DFT results

Task: estimate the r2SCAN on HSE06 geometries result for a pair made of substitutional La on the Hf site and substitutional F on the O site in HZO (space group Pc) (polar orthorhombic phase, Hf and Zr in alternate (001) planes, charge +1, spin 1/2, on the O site with 1 Hf and 2 Zr at a mean 2.11 Å, about C1 symmetry, nucleus: F with 2 Zr at 2.12 to 2.21 Å and 1 La at 2.45 Å, part of the defect, 3.41 Å from the atom with the most spin) (remark: a lower, rearranged state exists).
Answer: integrated spin magnetization in the atom's Voronoi volume 0.000 electrons

Task: estimate the r2SCAN-D4//ωB97X-D3(BJ) result for the gas-phase protolysis ReCl5 + CH3OH → Re(CH3O)Cl4 + HCl (remark: the same calculation in ωB97M-V missed its lab check on activation energies; strong spin-orbit coupling is left out).
Answer: H(TS) − H(separated reactants) at 298 K on the triplet (S = 1) surface -20.9 kJ/mol

Q: What does PBE0-D3(BJ)//ωB97X-D3(BJ) give for the gas-phase dissociation W(C2Me2)(CO)5 → W(CO)5 + MeC≡CMe (C2Me2: 2-butyne) (remark: not checked against measurements)?
A: The dissociation energy at 0 K is 1.37 eV.

Task: estimate the DFT-r2SCAN result for Ge-doped GaP (F-43m, 3.9×10²⁰ cm⁻³, 1.56% of P sites substituted) (neutral dopants in a periodic supercell, undoped r2SCAN lattice parameters) (remark: not checked against measurements).
Answer: spin–orbit coupling (SOC) contribution to the depth of E$_F$ below the valence band top for the pure host with rigid bands at the same hole density 0.026 eV

Task: estimate the DFT-HSE06 result for a pair made of substitutional Hf on the Zr site and substitutional F on the O site in monoclinic zirconium dioxide (charge 0, spin 1/2, on the O site with 3 Zr at a mean 2.09 Å, about C1 symmetry, nucleus: F with 1 Hf at 2.12 Å and 2 Zr at 2.23 to 2.29 Å, part of the defect, 2.23 Å from the atom with the most spin).
Answer: integrated spin magnetization in the atom's Voronoi volume 0.046 electrons and site-projected net spin of p character (PAW sphere) 0.007 electrons

Task: estimate the rev-vdW-DF2 result for an ordered monolayer of the aminosilane C8H21NSi (O-H* + R-SiMe2(NMe2) → O-SiMe2R* + HNMe2, R = butyl) on hydroxylated rutile SnO2(110), with 4.7 terminal OH and 4.7 bridging OH per nm² (remark: this kind of calculation missed its lab check; sensitive to the slab's thickness).
Answer: packing density with the lower energy per molecule (2.33 vs. 3.11) 2.33 molecules/nm²

Task: estimate the BEEF-vdW on rev-vdW-DF2 geometries result for an ordered monolayer of the phosphonic acid C12H27O3P (R-PO(OH)2 → RPO3H* + ½ H2, R = dodecyl) on clean Ru(10$\bar{1}$0) (remark: this kind of calculation missed its lab check).
Answer: packing density with the lower energy per molecule (3.49 vs. 4.36) 4.36 molecules/nm²

Task: estimate the rev-vdW-DF2 on r2SCAN+rVV10 geometries result for the reaction Al-O + HF → Al-F + H-O of one molecule with one Al-O bond in amorphous LaAlO3 (at one 1.76 Å bond picked for a low transition state, with the attacked Al bonded to 4 O, and the leaving O to 1 Al and 3 La at angles of 84°, 123° and 131° to the bond) (remark: the same calculation in r2SCAN+rVV10 missed its lab check on reaction energies; a learned potential made the glass; other bonds change too; the search is unsure in glasses with a metal; the molecule falls apart with no barrier; the attacked bond doesn't fully break).
Answer: energy change on reaction, starting from the free gas and the gas-free glass (negative when favoured) -1.69 eV

Q: What does r2SCAN+rVV10 with HSE06 band edges give for substitutional B on the Se site in antimonselite (antimony triselenide) (substitutional on Wyckoff letter c (multiplicity 4), antimony coordination number 5, mean neighbour distance 3.00 Å)?
A: The (+/3+) level relative to the valence band maximum is 0.94 eV, the (+/3+) level's depth below the conduction band minimum is 0.47 eV, the (-/+) level relative to the valence band maximum is 1.00 eV, the (-/+) level's depth below the conduction band minimum is 0.41 eV, the (3-/-) level relative to the valence band maximum is 1.04 eV and the (3-/-) level's depth below the conduction band minimum is 0.38 eV.

Q: What does r2SCAN ΔSCF on r2SCAN+rVV10 geometries give for a Ti atom (in C6H14O2Ti; bonded to 2 O, and to 3 O of the surface) of the adsorbed product of the step O-H* + O-Ti(OiPr)3* → (O)2Ti(OiPr)2* + iPrOH (earlier: Ti(OiPr)4 binds at O-H and loses OiPr as iPrOH) on ($\bar{1}$11)-oriented monoclinic HfO$_2$ after surface hydroxylation (2.3 × 10¹⁴ terminal and 2.3 × 10¹⁴ bridging OH groups/cm²) (coverage = 0.76/nm2) (remark: its lab check passed, but had no case like this; its calibration, in a metal, may not carry over; the product may have lower forms; less sure for a transition metal in a compound)?
A: The BE(Ti 2p3/2) relative to E$_{vac}$ of the surface prior to adsorption (single-line experimental calibration) is 462.18 eV.

Q: What does r2SCAN-D4/SMD//B3LYP-D4 give for HF$_2$⁻ attack on a SiF$_3$-N(CH$_3$)SiH$_3$ cluster representing SiCN with Si–N bond rupture in aqueous medium (1 M etchant, 3 more waters treated explicitly, associative channel) (remark: this method missed its lab check; the change with temperature is unreliable; ωB97M-V's Si-N barriers are far below those from measured etch rates)?
A: The log10 of the Eyring rate constant per bond (s⁻¹) at 80 °C and 1 M etchant is 7.3.

Q: What does harmonic transition-state theory on optB88-vdW//rev-vdW-DF2 give for bond cleavage in CH$_3$CH(CH$_3$)OH* to yield CH$_3$C(CH$_3$)OH* and H* on Ir(111) with an acetylacetonate adlayer of 3.1 ligands nm⁻² (1.61 nm² cell, acac: acetylacetonate) (remark: the same calculation in rev-vdW-DF2 missed its lab check on clean surfaces' barriers; the layer has a lower arrangement that the search missed; the layer rearranges into a higher form than its reference, and a lower one may exist; the search may have missed a lower arrangement of the layer; a lower path, on which other bonds change too, may exist; the barrier may be too low, as DFT didn't follow the whole path; may be too fast, as any rise to the separated fragments isn't counted)?
A: The log10 of the forward rate constant in s⁻¹ at 200 °C is -5.8, the log10 of the forward rate constant in s⁻¹ at 300 °C is -2.5, the log10 of the forward rate constant in s⁻¹ at 400 °C is -0.2 and the log10 of the reactive uptake coefficient at 300 °C, excluding site blocking by the layer is -16.3.

Task: estimate the r2SCAN+rVV10 result for the band of the Al-N stretch of NH2 bonded to Al (4 modes per cell) at the reacting site after the step N-H* + N-Hf(NH2)3* → (N)2Hf(NH2)2* + NH3 (earlier: HfCl4 binds at N-H and loses Cl as HCl, then NH3 replaces the grafted group's Cl with NH2, releasing HCl (three times)) on AlN(10-10), with one NH2 on each top Al and one H on each top N (0.9 nm² cell) (remark: the product may have lower forms).
Answer: ⟨d⟩ of the stretching bonds 1.821 angstrom, interatomic force constant along the bond axis, from the Cartesian Hessian 16.1 eV/Å² and assigned motion's contribution to the vibrational band 56 %

Q: What does RPBE on rescaled r2SCAN geometries give for an unsupported Ø 0.49 nm nanowire with [2$\bar{1}$$\bar{1}$0] axial orientation, made of Al$_3$Pt$_2$ (space group P$\bar{3}$m1) (wire stoichiometry Al$_3$Pt$_2$, 5 atoms in the 1D unit cell, temperature 300 K, axial current flow) (remark: not checked against measurements; partly reconstructed from the ideal cut)?
A: The Sharvin conductance at a Fermi-level offset of -0.2 eV is 2.93 G₀, the Sharvin conductance at a Fermi-level offset of -0.1 eV is 2.99 G₀, the Sharvin conductance at a Fermi-level offset of +0.1 eV is 3.00 G₀ and the Sharvin conductance at a Fermi-level offset of +0.2 eV is 2.97 G₀.

Task: estimate the DFT-r2SCAN result for an O atom (bonded to 1 In and 2 Ga; 3.67 Å from the defect) at interstitial H (charge +1; as a hydroxyl; nearest metals Ga at 2.3 Å, Ga at 2.6 Å, Ga at 2.8 Å, Ga at 2.8 Å and Ga at 2.8 Å) in amorphous In-Ga oxide (In:Ga = 1:5) (remark: not checked against measurements; a learned potential made the glass; without the cell's charged background, about 0.2 eV higher per unit of positive charge; with the core hole its sign may differ).
Answer: initial-state contribution to the O 1s binding energy shift from the average over O atoms in the defect-free film -0.26 eV and change in the atom's initial-state O 1s binding energy on introducing the defect 0.02 eV

Q: What does DFT-r2SCAN give for interstitial H in amorphous In-Mg-Zn oxide (In:Mg:Zn = 3:1:2) (Fermi level at the conduction band minimum, against ½H2) (remark: a learned potential made the glass; not checked against measurements; some of its traps are shallow in r2SCAN, and may ionise in a larger cell)?
A: The SD of E$_{form}$ over sites (charge state -1) is 0.42 eV.

Task: estimate the DFT-r2SCAN result for an O atom (bonded to 3 Al at 1.82 to 1.88 Å; 2.8 Å from the defect's centre; 3.3 Å into the amorphous Al2O3 from the electrode's outer plane) at interstitial O (1.3 Å outside the electrode's outer plane) in a stack of W(110)/a-Al$_2$O$_3$/W(110) (+6.2 O/nm²) (remark: one small model of the interface; the stack has a lower, rebuilt form).
Answer: Bader partial charge q of oxygen (ground state) -1.71 e and change in the atom's electron count on creating its core hole, for bands within about 1 eV of the Fermi level 0.00

Task: estimate the DFT-r2SCAN result for GaSb (F-43m) with Si on 1.56% of the Sb sites (2.7×10²⁰ cm⁻³) (periodic array of neutral dopants, at the undoped r2SCAN+rVV10 lattice, no spin-orbit coupling) (remark: not checked against measurements).
Answer: depth of the Fermi level below the VBM (pristine host, same hole density, compensating jellium) 0.163 eV

Q: What does ωB97M-V//ωB97X-D3(BJ) give for the gas-phase ion-pair formation e⁻ + GaCl2(SMe) → GaCl2⁻ + SMe⁺ (rearranged) + e⁻ (remark: not checked against measurements)?
A: The 0 K thermochemical limit for the reaction is 7.99 eV.

Q: What does r2SCAN+rVV10 with HSE06 band edges give for substitutional Ta on the Zn site in ZnMgSe$_2$ (space group P$\bar{4}$m2) (ordered alloy) (remark: such peaks were too low in GaN)?
A: The PL peak position for radiative electron capture by the +2 charge state is 1.33 eV.

Q: What does transition-state theory on r2SCAN+rVV10 give for a magnesium adatom on tungsten (110) (remark: this method missed its lab check on barriers)?
A: The single-path hopping rate in the most favorable direction at 25 °C is 2e+08 s⁻¹, the single-path hopping rate in the most favorable direction at 100 °C is 1.4e+09 s⁻¹, the single-path hopping rate in the most favorable direction at 250 °C is 1.3e+10 s⁻¹ and the single-path hopping rate in the most favorable direction at 400 °C is 4.4e+10 s⁻¹.

Q: What does PBEsol ΔSCF on r2SCAN+rVV10 geometries give for a Ru atom (bonded to 3 O of the surface) of the adsorbed product of the step O-H* + O-Ru(EtCp)* → (O)2Ru* + EtCpH (earlier: Ru(EtCp)(dmpd) binds at O-H and loses dmpd as Hdmpd; dmpd = 2,4-dimethylpentadienyl) on OH-terminated amorphous SiO$_2$ (4.1 OH nm⁻²) (coverage = 0.69/nm2) (remark: its lab check passed, but had no case like this; one small patch, and a learned potential made the glass; the surface is metastable, as it has a lower form; its calibration, in a metal, may not carry over; the product may have lower forms; less sure, as electrons probably drifted into a level that the hole pulls down; about the mean of a spin-split line; functionals disagree widely; less sure for a transition metal in a compound)?
A: The BE(Ru 3d5/2) relative to E$_{vac}$ of the surface prior to adsorption (single-line experimental calibration) is 288.15 eV.

Q: What does DFT-PBEsol give for interstitial Cl in zinc-blende GaP (space group F-43m) (in the lowest form on its migration path) (remark: a rival form or path lies close; not checked against measurements)?
A: The diagonal component of the isotropic elastic dipole tensor, P$_{11}$ = P$_{22}$ = P$_{33}$ (charge state -1, E$_F$ at VBM, positive for lattice expansion) is 13.0 eV.

Q: What does r2SCAN+rVV10 on rev-vdW-DF2 geometries give for an ordered monolayer of the carboxylic acid C3H6O2 (R-COOH → RCOO* + H*, R = ethyl, H* on a surface anion) on adsorbate-free wurtzite-structure ZnO(10$\bar{1}$0) (remark: not checked against measurements; a small difference, which magnifies errors)?
A: The ΔE$_{rxn}$ per additional molecule for a coverage change from 2.98 to 3.98 nm⁻² (exothermic if negative) is -1.5 eV and the ΔE$_{rxn}$ per additional molecule for a coverage change from 3.98 to 4.47 nm⁻² (exothermic if negative) is -1.3 eV.

Task: estimate the one-shot HSE06 on r2SCAN+rVV10 orbitals and geometries result for a β-Ga$_2$O$_3$(100) slab in vacuum (6 cation layers, bulk space group C2/m) (orientation referred to a 12.2 × 3.0 × 5.8 Å cell, 2×1 in-plane repeat, clean slab, 2 Zn replacing Ga and 1 O vacancy per 35 Å² lateral cell, dopants at the surface cation layer) (remark: not checked against measurements).
Answer: solution energy (taking up wurtzite ZnO and giving off β-Ga2O3) 0.390 eV per Zn

Task: estimate the RPBE at r2SCAN's lattice result for a pair made of substitutional Si on the Y site and substitutional Si on the Y site in cubic yttria (charge +2, C1 symmetry, local vibrational mode: the 3rd highest of 8) (remark: its lab check passed, but had no case like this).
Answer: ω$_{harm}$ 770 cm^-1

Q: What does RPBE give for Y at the coincidence-site interface formed by joining Cu(111) to Ru(0001) (areal solute density 1/0.72 nm⁻², commensurate 13:12 surface cells, θ = 16.1°, ε(Ru) = -2.7%, -2.7%) (remark: the same calculation in r2SCAN missed its lab check; an idealized interface, with no sites tried inside the Ru; the conductor would break within itself first)?
A: The Δ(2γ_int) per solute atom in the Rice-Wang model, solute on the Ru fracture surface (negative = embrittling) is -0.94 eV.

Q: What does rev-vdW-DF2 give for the band of the antisymmetric deformation of GeH3 bonded to Ge (4 modes per cell) at the reacting site after the step Ge2H6(g) → GeH3* + GeH3* (at two bonded surface atoms (bare Ge and bare Ge)) on otherwise H-covered Si(110) (1.3 nm² cell) (remark: the product may have lower forms)?
A: The ω$_{harm}$ (intensity-weighted mean) is 841 cm^-1.

Q: What does DFT-r2SCAN give for an O vacancy near the interface of amorphous HfO2 on amorphous SiO2 (model 2) (1.2 Å into the amorphous SiO2 from interface 1, total charge 0, reaction: Si-Si + HF → Si-F + H-Si) (remark: one path at one site in one model; an end point may not be fully relaxed; may include a change elsewhere in the stack; the products have a lower arrangement; not checked against measurements)?
A: The reverse activation energy is 1.99 eV.

Q: What does RPBE on rescaled r2SCAN geometries give for a free-standing (10$\bar{1}$0) slab, 0.42 nm thick, of Al$_3$Ni$_2$ (space group P$\bar{3}$m1) (4-atomic-layer slab with two Al-terminated surfaces) (remark: not checked against measurements)?
A: The formation energy per atom relative to the bulk compound at 0 K (chemical potential of excess atoms taken from aluminum metal) is 0.545 eV atom⁻¹ and the 0 K surface excess energy per nominal area with a metallic Al reservoir for off-stoichiometric atoms is 1.30 J m-2.

Task: estimate the LAK on r2SCAN geometries result for an O atom (bonded to 1 In, 1 Ga and 2 Zn at 1.84 to 2.21 Å) in amorphous In-Ga-Zn oxide (In:Ga:Zn = 3:2:1) (defect-free, quenched sample 3) (remark: such values missed their lab check; a learned potential made the glass).
Answer: ¹⁷O quadrupolar coupling constant C_Q 1.85 MHz

Task: estimate the r2SCAN+rVV10+SOC result for Fe on Zr's site in free-standing monolayer 1T-ZrS2 (remark: such values missed their lab check).
Answer: (+/2+) level relative to the valence band maximum -0.40 eV, (+/2+) level's depth below the conduction band minimum 1.90 eV, (+2/+1) transition level referenced to vacuum -7.16 eV, (2-/-) level relative to the valence band maximum 1.68 eV, (2-/-) level's depth below the conduction band minimum -0.19 eV and (-1/-2) transition level referenced to vacuum -5.07 eV